[HSE06] Ag2SrBaSbAs (C2/m): formation energy referenced to the P-3m1 phases of BaSrAg2Sb2 and BaSrAg2As2 = 9.872 meV atom⁻¹